Formula; Space group; Case; Theory; Total magnetic moment per atom [μ_B/atom]
LiLu2FeO6; R-3; spins parallel; HSE06 hybrid DFT; 0.30